Calculated properties

Crystal & Space group & Method & Remark & Result \\
\hline
intermetallic Mg$_5$In & P-62m, no. 189 & r2SCAN meta-GGA & doubtful & N(E) within ~0.2 eV of E$_F$ 0.415 states/eV per atom \\
VMoS$_4$ (vanadium molybdenum sulfide) & P-1, no. 2 & rVV10 & - & volume per atom 18 Å³/atom \\